DFT results

r2SCAN gives Ba5As2O2 (space group P4/mmm) a density of 5.15 g/cm³, an energy above competing phases of 42 meV/atom and a cohesive energy of 4.34 eV/atom. GW (G0W0 from HSE06) predicts that AgIn3As2Te2 (space group P-4m2) (start: HSE06) has a theoretical band gap of 0.7 eV. the Bethe-Salpeter equation (on r2SCAN's bands) predicts that Ca3Ga4O9 (space group Cmm2) has a binding energy of the lowest singlet exciton by the Bethe-Salpeter equation of 0.437 eV, a best-polarised oscillator strength of the first bright exciton of 1.0 per nm³, a total oscillator strength of the first bright exciton of 0.34 per nm³, a separation of the lowest singlet from the first that isn't dark of 0.000 meV and a height of the first bright exciton above the lowest singlet of 0.000 meV. r2SCAN+U gives Cu3Mo2O8(OH)2 (space group P-1) a formation energy of -1.4 eV/atom. r2SCANh predicts that Ba3CaNb2O9 (space group P-3m1) has a formation energy of -3.3 eV/atom. r2SCAN with the coupling to phonons predicts that Ba3Pd6In5 (space group Immm) has a Sommerfeld coefficient γ in r2SCAN, with any correction for spin-orbit coupling of 27.27 mJ/(mol K²). Boltzmann equation in r2SCAN gives RaCa2Y6O12 (space group P-6) a share of the lattice thermal conductivity that is tunnelling between modes at 300 K by the Boltzmann equation in r2SCAN of 13.67 %, a mean width of the phonons, as a share of their frequency, at 300 K by the Boltzmann equation in r2SCAN of 2.97 % and a mean lattice thermal conductivity in r2SCAN at 300 K of 3.94 W/(m K). r2SCAN+rVV10 predicts that PbTe2 (space group I4/mcm) has a volume of 33 Å³/atom. LDA gives KCo2N2 (space group I4/mcm) a net magnetic moment of 0.0 μB/atom. r2SCAN predicts that hexagonal FeGe (space group P6/mmm) has a shear modulus of 66 GPa and a Young's modulus of 165 GPa. When Sr2TiO4 (I4/mmm) is measured, the density is 4.7 g/cm³. r2SCAN+rVV10 gives Ruddlesden-Popper distrontium titanate a density of 5.06 g/cm³, an energy above competing phases of -10 meV/atom and a cohesive energy of 6.30 eV/atom. Boltzmann equation in r2SCAN+U predicts that SrMgV(PO4)2 (space group P-1) has a share of the lattice thermal conductivity that is tunnelling between modes at 300 K by the Boltzmann equation in r2SCAN+U of 15.00 % and a mean width of the phonons, as a share of their frequency, at 300 K by the Boltzmann equation in r2SCAN+U of 2.60 %. r2SCANh gives Ga2GeSe (space group I-42d) a theoretical least direct gap of 1.34 eV, a theoretical band gap with spin-orbit coupling of 1.25 eV, a density of 5.12 g/cm³ and an energy above competing phases of -9 meV/atom. HSE06 gives cristobalite-type boron arsenate (temperature: 300) a lattice thermal conductivity in its best direction at 300 K by the Boltzmann equation in HSE06 of 43.46 W/(m K), a mean lattice thermal conductivity with one isotope of each element at 300 K by the Boltzmann equation in HSE06 of 40.37 W/(m K), a share of the heat-carrying phonons' scattering that is by four-phonon collisions at 300 K by the Boltzmann equation in HSE06 of 13.0 %, a free path beyond which half of the heat is carried at 300 K by the Boltzmann equation in HSE06 of 73.5 nm, a lattice thermal conductivity along a at 300 K by the Boltzmann equation in HSE06 of 43.46 W/(m K) and a lattice thermal conductivity along b at 300 K by the Boltzmann equation in HSE06 of 43.46 W/(m K). r2SCAN+rVV10 gives Na2LiAlF6 (space group P21/c) a shear modulus of 39 GPa and a Young's modulus of 98 GPa. Boltzmann equation in r2SCAN+rVV10 predicts that Mg2ZnS3 (space group Cc) has a ratio of the best direction's lattice thermal conductivity to the worst's at 300 K by the Boltzmann equation in r2SCAN of 1.20, a lattice thermal conductivity in its worst direction at 300 K by the Boltzmann equation in r2SCAN of 11.56 W/(m K), a mean width of the phonons, as a share of their frequency, at 300 K by the Boltzmann equation in r2SCAN of 0.91 % and a mean lattice thermal conductivity in r2SCAN with dispersion forces at 300 K of 12.75 W/(m K).